compound; space group; system; theory; remark; result
monoclinic CdSnSi2O7; C2; -; MACE-MPA-0 (machine-learned potential); -; "G_Hill 60.35 GPa; Young's modulus E in the Hill approximation 159.1 GPa; Voigt-Reuss-Hill Poisson ratio ν_VRH 0.318; isotropic aggregate VP 6.816 km/s; transverse acoustic velocity vT in polycrystalline form 3.519 km/s; Debye temperature ΘD from the average sound velocity 507.2 K"
hexagonal InSeBr; P63mc; -; LDA; doubtful: the cell is unstable against strain in DFT; "G_Hill 11.43 GPa; Young's modulus E in the Hill approximation 30.14 GPa; second-order elastic constant C11 67.99 GPa; second-order elastic constant C12 37.45 GPa; second-order elastic constant C13 12.44 GPa; second-order elastic constant C33 27.29 GPa"
trigonal Cd6SSeTe4; P3m1; -; Stillinger-Weber (force field); -; "G_Hill 23.44 GPa; Young's modulus E in the Hill approximation 60.28 GPa; second-order elastic constant C11 79.34 GPa; second-order elastic constant C12 32.25 GPa; second-order elastic constant C13 28.64 GPa; second-order elastic constant C33 84.39 GPa"
tetragonal Al4SnSiTe2; I-4; -; PET-OMat-S (machine-learned potential); -; "G_Hill 24.38 GPa; Young's modulus E in the Hill approximation 62.17 GPa; second-order elastic constant C11 68.62 GPa; second-order elastic constant C12 35.19 GPa; second-order elastic constant C13 34.21 GPa; second-order elastic constant C33 69.78 GPa"
C6H9BF3NO; P21/c; -; rVV10; -; "G_Hill 7.81 GPa; Young's modulus E in the Hill approximation 20.37 GPa; Voigt-Reuss-Hill Poisson ratio ν_VRH 0.304"
GdAgOSe; P4/nmm; -; SevenNet-l3i5 (machine-learned potential); -; "G_Hill 27.08 GPa; Young's modulus E in the Hill approximation 71.91 GPa; second-order elastic constant C11 130.6 GPa; second-order elastic constant C12 63.79 GPa; second-order elastic constant C13 44.83 GPa; second-order elastic constant C33 82.79 GPa"
Ta2MnIn; P4/mmm; -; PET-OMat-S (machine-learned potential); -; "G_Hill 54.50 GPa; Young's modulus E in the Hill approximation 146.4 GPa; second-order elastic constant C11 304.4 GPa; second-order elastic constant C12 95.65 GPa; second-order elastic constant C13 96.45 GPa; second-order elastic constant C33 224.4 GPa"
RuGe4; P3121; -; PET-OMat-S (machine-learned potential); -; "G_Hill 47.92 GPa; Young's modulus E in the Hill approximation 123.7 GPa; second-order elastic constant C11 151.2 GPa; second-order elastic constant C12 68.34 GPa; second-order elastic constant C13 67.46 GPa; second-order elastic constant C33 180.9 GPa"
Re5Fe; Cmmm; -; PET-OMat-S (machine-learned potential); -; "G_Hill 136.3 GPa; Young's modulus E in the Hill approximation 356.9 GPa; Voigt-Reuss-Hill Poisson ratio ν_VRH 0.309; isotropic aggregate VP 5.096 km/s; transverse acoustic velocity vT in polycrystalline form 2.679 km/s; Debye temperature ΘD from the average sound velocity 366.8 K"
rhombohedral RuCo2CuAl4; R-3m; -; MACE-MPA-0 (machine-learned potential); -; "G_Hill 76.85 GPa; Young's modulus E in the Hill approximation 200.5 GPa; second-order elastic constant C11 295.8 GPa; second-order elastic constant C12 121.0 GPa; second-order elastic constant C13 92.81 GPa; second-order elastic constant C33 331.4 GPa"
orthorhombic CdSnP2; Amm2; -; SevenNet-0 (machine-learned potential); -; "G_Hill 12.82 GPa; Young's modulus E in the Hill approximation 35.38 GPa; highest Gamma-point phonon wavenumber of the calculated cell 317.4 cm-1; energy relative to the I-42d ordering 45.92 meV atom⁻¹; Voigt-Reuss-Hill Poisson ratio ν_VRH 0.380; isotropic aggregate VP 3.796 km/s"
monoclinic In3PbBi; P21/m; -; MACE-MPA-0 (machine-learned potential); doubtful; "G_Hill 5.05 GPa; Young's modulus E in the Hill approximation 14.45 GPa; Voigt-Reuss-Hill Poisson ratio ν_VRH 0.429; isotropic aggregate VP 2.184 km/s; transverse acoustic velocity vT in polycrystalline form 0.768 km/s; Debye temperature ΘD from the average sound velocity 84.12 K"
monoclinic Au2N2C2SO; Pm; at the lattice parameters of Ag2N2C2SO; rev-vdW-DF2; -; "G_Hill 4.71 GPa; Young's modulus E in the Hill approximation 13.01 GPa; Voigt-Reuss-Hill Poisson ratio ν_VRH 0.381"
Ta5Ag; C2/m; -; EAM (force field); doubtful: it relaxed to a cell whose proportions differ from the given one's by over 8%; "G_Hill 61.55 GPa; Young's modulus E in the Hill approximation 164.2 GPa; Voigt-Reuss-Hill Poisson ratio ν_VRH 0.334; isotropic aggregate VP 3.997 km/s; transverse acoustic velocity vT in polycrystalline form 1.997 km/s; Debye temperature ΘD from the average sound velocity 253.8 K"
monoclinic CsMgAlP2; C2/m; -; PET-MAD-S 1.6 (machine-learned potential); doubtful: the cell is unstable against strain in DFT; "G_Hill 14.94 GPa; Young's modulus E in the Hill approximation 38.90 GPa; Voigt-Reuss-Hill Poisson ratio ν_VRH 0.302; isotropic aggregate VP 4.207 km/s; transverse acoustic velocity vT in polycrystalline form 2.242 km/s; Debye temperature ΘD from the average sound velocity 247.1 K"
δ-GaSe; P63mc; -; r2SCAN+D3(BJ); -; "G_Hill 19.62 GPa; Young's modulus E in the Hill approximation 48.68 GPa; second-order elastic constant C11 103.7 GPa; second-order elastic constant C12 27.04 GPa; second-order elastic constant C13 9.21 GPa"
monoclinic Na2H2Te; C2/c; -; AM05; -; "G_Hill 9.38 GPa; Young's modulus E in the Hill approximation 24.11 GPa; Voigt-Reuss-Hill Poisson ratio ν_VRH 0.285; isotropic aggregate VP 3.275 km/s; transverse acoustic velocity vT in polycrystalline form 1.796 km/s"
orthorhombic VPSe; Immm; -; PET-OMat-S (machine-learned potential); -; "G_Hill 90.82 GPa; Young's modulus E in the Hill approximation 217.3 GPa; Voigt-Reuss-Hill Poisson ratio ν_VRH 0.196; isotropic aggregate VP 6.421 km/s; transverse acoustic velocity vT in polycrystalline form 3.947 km/s; Debye temperature ΘD from the average sound velocity 522.6 K"
monoclinic SnGe; P21; -; PET-OMAD-S (machine-learned potential); -; "G_Hill 24.28 GPa; Young's modulus E in the Hill approximation 61.57 GPa; Voigt-Reuss-Hill Poisson ratio ν_VRH 0.268; Vickers hardness (empirical model) 3.666 GPa; isotropic aggregate VP 3.464 km/s; transverse acoustic velocity vT in polycrystalline form 1.950 km/s"
cubic Cs3SO4F; P-43m; -; r2SCAN; -; "G_Hill 11.95 GPa; Young's modulus E in the Hill approximation 31.29 GPa; second-order elastic constant C11 43.88 GPa; second-order elastic constant C12 18.97 GPa; second-order elastic constant C44 11.63 GPa"
Ca2BiNbO6; C2/m; -; MACE-MPA-0 (machine-learned potential); -; "G_Hill 46.99 GPa; Young's modulus E in the Hill approximation 125.5 GPa; Voigt-Reuss-Hill Poisson ratio ν_VRH 0.336; isotropic aggregate VP 5.884 km/s; transverse acoustic velocity vT in polycrystalline form 2.924 km/s; Debye temperature ΘD from the average sound velocity 401.1 K"
VPd5Si; P4/mmm; on the lattice of TiPd5Si; PET-OMat-S (machine-learned potential); -; "G_Hill 65.46 GPa; Young's modulus E in the Hill approximation 172.4 GPa; second-order elastic constant C11 209.6 GPa; second-order elastic constant C12 130.3 GPa; second-order elastic constant C13 122.0 GPa; second-order elastic constant C33 246.8 GPa"
infinite-layer SrCuO2; -; -; PET-OMat-S (machine-learned potential); -; "G_Hill 64.19 GPa; Young's modulus E in the Hill approximation 161.1 GPa; second-order elastic constant C11 233.8 GPa; second-order elastic constant C12 118.9 GPa; second-order elastic constant C13 38.78 GPa; second-order elastic constant C33 165.8 GPa"
monoclinic Ca2LuWO6; C2/m; -; PET-OMAD-S (machine-learned potential); -; "G_Hill 39.14 GPa; Young's modulus E in the Hill approximation 107.5 GPa; Voigt-Reuss-Hill Poisson ratio ν_VRH 0.374; isotropic aggregate VP 5.280 km/s; transverse acoustic velocity vT in polycrystalline form 2.370 km/s; Debye temperature ΘD from the average sound velocity 340.7 K"
orthorhombic Ti3Pd4Si4; Immm; -; PET-OMat-S (machine-learned potential); -; "G_Hill 66.65 GPa; Young's modulus E in the Hill approximation 175.1 GPa; Voigt-Reuss-Hill Poisson ratio ν_VRH 0.314; isotropic aggregate VP 6.032 km/s; transverse acoustic velocity vT in polycrystalline form 3.142 km/s; Debye temperature ΘD from the average sound velocity 422.2 K"
CaPbTe2; P4/mmm; on the lattice of CaSnTe2; HSE06; -; "G_Hill 26.47 GPa; Young's modulus E in the Hill approximation 67.07 GPa; second-order elastic constant C11 85.19 GPa; second-order elastic constant C12 49.87 GPa; second-order elastic constant C13 11.84 GPa; second-order elastic constant C33 114.7 GPa"
trigonal Cd5ZnS2Te4; P3m1; -; Stillinger-Weber (force field); -; "G_Hill 24.31 GPa; Young's modulus E in the Hill approximation 62.62 GPa; second-order elastic constant C11 81.49 GPa; second-order elastic constant C12 32.15 GPa; second-order elastic constant C13 31.27 GPa; second-order elastic constant C33 91.16 GPa"
hexagonal Hf3AuCu2Zn3; P-62m; -; MACE-MPA-0 (machine-learned potential); doubtful: it relaxed to a cell whose proportions differ from the given one's by over 8%; "G_Hill 39.37 GPa; Young's modulus E in the Hill approximation 106.8 GPa; second-order elastic constant C11 184.8 GPa; second-order elastic constant C12 78.13 GPa; second-order elastic constant C13 114.6 GPa; second-order elastic constant C33 130.9 GPa"
Mg3HgN2O; P4/mmm; -; r2SCAN; -; "G_Hill 67.31 GPa; Young's modulus E in the Hill approximation 171.5 GPa; second-order elastic constant C11 244.7 GPa; second-order elastic constant C12 37.69 GPa; second-order elastic constant C13 64.89 GPa; second-order elastic constant C33 332.6 GPa"
tetragonal Pt12In2AlGa; I4/mmm; -; SevenNet-l3i5 (machine-learned potential); -; "G_Hill 56.97 GPa; Young's modulus E in the Hill approximation 156.8 GPa; second-order elastic constant C11 303.5 GPa; second-order elastic constant C12 160.2 GPa; second-order elastic constant C13 178.2 GPa; second-order elastic constant C33 268.2 GPa"
trigonal Cd4Zn2S3Te3; P3m1; -; Stillinger-Weber (force field); -; "G_Hill 28.62 GPa; Young's modulus E in the Hill approximation 73.46 GPa; second-order elastic constant C11 94.18 GPa; second-order elastic constant C12 36.09 GPa; second-order elastic constant C13 35.78 GPa; second-order elastic constant C33 105.5 GPa"
monoclinic Mg2ZrHfN4; P2/m; -; PET-OMat-S (machine-learned potential); -; "G_Hill 123.3 GPa; Young's modulus E in the Hill approximation 299.3 GPa; Voigt-Reuss-Hill Poisson ratio ν_VRH 0.214; isotropic aggregate VP 7.077 km/s; transverse acoustic velocity vT in polycrystalline form 4.268 km/s; Debye temperature ΘD from the average sound velocity 622.8 K"